At the r2SCAN level, an ordered alloy with nitrogen at a site fraction x = 1/16 on the silicon sublattice of Si [Fd3̄m] (charge-neutral Si₁₅N cell with R3m symmetry, sheared on the (111) plane in the [112̄] direction, remaining stresses relaxed to zero) (remark: the cell distorts with no load, and only one orientation of that was followed) shows an energy increase ΔE relative to the unsheared crystal at 1.4% shear strain of 0.6 meV per atom, an energy increase ΔE relative to the unsheared crystal at 3.5% shear strain of 3.4 meV per atom, an energy increase ΔE relative to the unsheared crystal at 7% shear strain of 13.0 meV per atom, an energy increase ΔE relative to the unsheared crystal at 10.5% shear strain of 28.0 meV per atom, an energy increase ΔE relative to the unsheared crystal at 12.2% shear strain of 37.2 meV per atom and an energy increase ΔE relative to the unsheared crystal at 14% shear strain of 47.4 meV per atom. At the HSE06 on r²SCAN geometries level, an O atom (bonded to 2 In and 2 Zn at 1.94 to 2.17 Å) in amorphous In-Zn-O with In:Zn = 2:1 (quenched, defect-free, sample ID 8) (remark: such values missed their lab check; a learned potential made the glass) shows a NQCC C_Q for ¹⁷O of 2.31 MHz. According to LAK on r²SCAN geometries, GaAs (F-43m) with Y replacing 3.12% of the Ga atoms (6.9×10²⁰ cm⁻³) (neutral dopants in a periodic supercell, undoped r2SCAN lattice parameters, without SOC) (remark: not checked against measurements) has a height of the L valley above the bottom of the conduction band in the pure host of 0.269 eV and a L-valley energy relative to the conduction band edge (doped minus undoped) of 0.011 eV. According to rev-vdW-DF2, AlClI₂(a) → AlI₂(a) + Cl(a) on the Al-terminated (100) face of NiAl has a length of the breaking Al-Cl bond in the transition state of 3.02 Å, a magnitude of the TS imaginary frequency with the slab atoms held fixed of 106 cm^-1, a total net Bader charge of the adsorbed species in the TS geometry of -1.85 e and a ΔZPE‡ (forward) of -0.03 eV. At the r2SCAN level, a C_O-V_O pair in α-quartz SiO₂ (M_tot = 1 μ_B at q = +3, M_tot = 0 μ_B at q = +2, metastable state at q = +2) (remark: one charge is never the lowest (negative U); a lower electronic state was found; the pair isn't bound at some charges; an unsure charge correction) shows a configuration-coordinate difference ΔQ between the q = +3 and q = +2 equilibrium geometries of 9.26 amu^½ Å and a max. atomic displacement, +3/+2 of 1.00 Å. According to harmonic transition-state theory on optB88-vdW//rev-vdW-DF2, the reaction Al(N(CH3)2)2(acac)* → Al(N(CH3)2)2* + acac* on Al/Cu-terminated η2-CuAl(001) (axes b < c < a) (acac: acetylacetonate) (remark: the same calculation in rev-vdW-DF2 missed its lab check on barriers; no saddle, and the path may rise further) has a log₁₀ of the forward rate constant kf (s⁻¹) at 200 °C of -1.3, a log₁₀ of the forward rate constant kf (s⁻¹) at 300 °C of 1.3, a log₁₀ of the forward rate constant kf (s⁻¹) at 400 °C of 3.2, a log10 of the site-normalized backward rate constant in s⁻¹ at unit coverages, 300 °C of 2.6 and a log10 of the probability of reaction per surface impingement from the gas at 300 °C of 0.0. At the transition-state theory on HSE06-D3(BJ)//r²SCAN+rVV10 level, the reaction O-H* + ZrCp(NMe2)3 → O-Zr(C5H5)(NMe2)2* + HNMe2 (first ligand exchange) on chlorinated α-Al₂O₃(0001), with 5.1 terminal Cl and 5.1 bridging OH per nm² (1.37 nm² surface cell) (remark: r2SCAN+rVV10 missed its lab check on barriers; a higher saddle may lie on the way; a lower path may exist; the saddle covers only a later part of the step) shows a base-10 logarithm of the rate constant (s⁻¹) at 100 °C, with an intermediate as the initial state of -49.4, a base-10 logarithm of the rate constant (s⁻¹) at 200 °C, with an intermediate as the initial state of -36.2, a base-10 logarithm of the rate constant (s⁻¹) at 300 °C, with an intermediate as the initial state of -27.6 and a base-10 logarithm of the rate constant (s⁻¹) at 400 °C, with an intermediate as the initial state of -21.6. At the optB88-vdW on rev-vdW-DF2 geometries level, an ordered monolayer of the thiol C10H5F17S (R-SH → RS* + ½ H2, R = 1H,1H,2H,2H-perfluorodecyl) on bare (111)-oriented nickel surface (surface density 2.4 molecules per nm², 1 in each cell) (remark: this kind of calculation missed its lab check; such changes were mostly too negative; noisy by about 0.05 eV) shows a work-function modification Δϕ due to the coating of -0.29 eV. At the optB88-vdW//rev-vdW-DF2 level, AlClF/Ni₂Al₃(101̄1) (Al-terminated) (remark: the same calculation in rev-vdW-DF2 missed its lab check) shows a ΔE_form (ref. Al(s), HCl(g), HF(g), H₂(g)) of -3.91 eV. At the r²SCAN on r²SCAN+rVV10 geometries level, reacted hexafluoroacetylacetone (enol) (split into C5HF6O2 (on Ti) and H (on O)) on bare rutile TiO2(110) (coverage 0.87 per nm²) (remark: other products may be lower) shows a ΔVL on adsorption with respect to the adsorbate-free substrate of -0.33 eV. At the binary-encounter-Bethe (BEB) theory on G0W0 levels//ωB97X-D3(BJ) level, gaseous Si(OMe)3(dmp) (name: (3-dimethylaminopropyl)trimethoxysilane) (remark: not checked against measurements) shows a total ionization cross section at an incident electron energy of 70 eV of 35.0 Å², a total ionization cross section at an incident electron energy of 100 eV of 34.3 Å², a total ionization cross section at an incident electron energy of 200 eV of 27.5 Å², a total ionization cross section at an incident electron energy of 500 eV of 16.3 Å² and a total ionization cross section at an incident electron energy of 1000 eV of 9.90 Å². At the HSE06 ΔSCF on r²SCAN geometries level, a Ga atom (with a share of the trapped electrons; neighbours O at 1.85, 1.87 and 1.92 Å; nearest metal In at 2.68 Å; 1.71 Å from the defect) at an O vacancy (charge 0; the missing O was bonded to 2 In and 2 Ga; nearest metals In at 1.7 Å, Ga at 1.7 Å, In at 2.1 Å, Ga at 2.9 Å and Ga at 3.6 Å) in amorphous In-Ga-O with In:Ga = 2:1 (remark: not checked against measurements; a learned potential made the glass; includes a lasting rearrangement of the glass) shows a Ga 2p chemical shift in binding energy, referenced to the average of all Ga sites in the defect-free film of -0.34 eV. According to r2SCAN, La₂O₃ [P3̄m1] (A-type, tensile strain applied along [21̄1̄0], all other stresses kept at zero) has an E_strain at tensile strain ε = 1% of 0.4 meV per atom, an E_strain at tensile strain ε = 2.5% of 2.7 meV per atom and an E_strain at tensile strain ε = 5% of 10.6 meV per atom. At the transition-state theory on r²SCAN+rVV10 with PBEsol's prefactor level, an individual Nb adatom at the Pd(111) B-step with triangular microfacets (remark: this method missed its lab check on barriers; the adatom is metastable, as it's lower once it enters or rearranges the surface; the slab's magnetism may be an artefact; only a scale, as the barrier is under 3 kT) shows a per-path rate constant for adatom hopping on the terrace at 25 °C of 1.1e+12 s⁻¹, a per-path rate constant for adatom hopping on the terrace at 100 °C of 1.4e+12 s⁻¹, a per-path rate constant for adatom hopping on the terrace at 250 °C of 1.9e+12 s⁻¹ and a per-path rate constant for adatom hopping on the terrace at 400 °C of 2.2e+12 s⁻¹. According to ωB97M-V/SMD//B3LYP-D4, the aqueous cleavage of the Ga-P bond of Ga(OH)2(H2O)-PH2 (a cluster model of GaP) by H3PO4 (6 further explicit waters, etchant at 1 mol/L, a path on which the metal first binds the new group) (remark: this method missed its lab check; the metal has fewer neighbors than in many solids, so may react far more easily than its film; the metal may hold too few waters; ωB97M-V's barriers on metals are below measured ones) has a gas-phase ΔEel part of the activation Gibbs energy at 25 °C of 114.9 kJ mol⁻¹, a continuum solvation correction ΔΔG_solv to the free-energy barrier at 25 °C of -39.3 kJ mol⁻¹, a contribution of the zero-point energy change to the free energy of activation at 25 °C of -11.7 kJ mol⁻¹, a thermal enthalpy correction to ΔG‡ (excluding ZPE) at 25 °C of -2.8 kJ mol⁻¹ and an activation entropy term −TΔS‡ at 25 °C of 7.9 kJ mol⁻¹. According to ωB97M-V/SMD//B3LYP-D4, the first transition state in the aqueous cleavage of the Si-N bond of Si(NH2)3-NH2 (a cluster model of silicon nitride) by acid hydrolysis with H3O⁺ (4 further explicit waters, etchant at 1 mol/L, associative path; at this point: Si-O forms) has a WBI(Si–N_leaving) of 0.86, an IAO charge on the central Si atom of 1.75 e, an IAO atomic charge on the departing N atom of -1.04 e and a forming-bond Si–O Wiberg index of 0.12. According to r²SCAN-D4/SMD//B3LYP-D4, the aqueous cleavage of the Al-N bond of Al(NH2)2(NH3)-NHAl(NH2)2(NH3) (a cluster model of AlN) by HF with H3O⁺ (3 further explicit waters, etchant at 1 mol/L, its parts already together, a path on which the metal first binds the new group) (remark: this method missed its lab check; the metal has fewer neighbors than in many solids, so may react far more easily than its film; the metal may hold too few waters; ωB97M-V's barriers on metals are below measured ones; forms with a further bridge, which can be much lower, were left out) has a ΔG‡(25 °C, largest rise from reactants or any earlier minimum) of 70.3 kJ mol⁻¹ and a common logarithm of the transition-state theory (TST) rate per bond per second with 1 molar pre-associated etchant at 25 °C of 0.5. According to binary-encounter-Bethe (BEB) theory on G0W0 levels//ωB97X-D3(BJ), gaseous Pt(CO)2(PF3) (name: dicarbonyl(trifluorophosphine)platinum) (remark: not checked against measurements) has an electron-impact ionization rate constant (Maxwellian EEDF, Te = 2 eV) of 4.6e-16 m³/s, an electron-impact ionization rate constant (Maxwellian EEDF, Te = 3 eV) of 3.4e-15 m³/s, an electron-impact ionization rate constant (Maxwellian EEDF, Te = 5 eV) of 2.1e-14 m³/s and an electron-impact ionization rate constant (Maxwellian EEDF, Te = 10 eV) of 1.1e-13 m³/s. At the HISS level, an O vacancy with added NH near the interface of amorphous HfO₂ on single-layer WSe₂ (2.0 Å into the a-HfO₂ from interface 1) (remark: one site in one model; shallow levels aren't counted) shows a stable charge state q for all Fermi levels in the gap of the WSe₂ monolayer of 0.00 e. According to LAK on r²SCAN geometries, an O atom (bonded to 2 In and 1 Ga; 2.76 Å from the defect) at an O vacancy (charge +2; the missing O was bonded to 4 In; nearest metals In at 2.4 Å, In at 2.4 Å, In at 2.6 Å, In at 2.7 Å and Ga at 3.3 Å) in a-In–Ga–Zn–O with cation ratio In:Ga:Zn = 3:2:1 (remark: such values missed their lab check; a learned potential made the glass; includes a lasting rearrangement of the glass) has a NQCC C_Q for ¹⁷O of 4.67 MHz. According to r²SCAN-D4//ωB97X-D3(BJ), the gas-phase abstraction Ru(C2H5)Cp(CO)2 + O → Ru(C2H4)Cp(CO)2 + OH (remark: the same calculation in ωB97M-V missed its lab check on transition metals' reaction enthalpies) has a ΔHr(T = 298 K) of -75.4 kJ mol⁻¹. At the rev-vdW-DF2//r²SCAN+rVV10 level, CO on AlN(101̄0) capped by one F per surface Al and one H per surface N (1.08 intact molecules per nm²) (remark: not checked against measurements) shows a binding energy to the surface (negative if bound) of -0.24 eV. At the optB88-vdW//rev-vdW-DF2 level, the reaction Ni(Me-amd)* → Ni* + Me-amd* on Si-terminated NiSi2(111) precovered with 5.2 Cl per nm² (1.15 nm² cell, Me-amd: N,N'-dimethylacetamidinate) (remark: this method puts whole depositions too far uphill) shows a reaction energy with each species adsorbed separately of -0.07 eV. According to r²SCAN+rVV10, polar o-ZrO₂ co-doped on the cation sublattice with Al (6.25%) and Ta (6.25%) ((001)-oriented film at -2% epitaxial strain, biaxial, one Zr₂₈Al₂Ta₂O₆₄ special quasirandom structure, uniform switching through the t-phase) has a transition-state volume per cation of 32.58 Å3 and a calculated band gap (at the transition state) of 4.2 eV.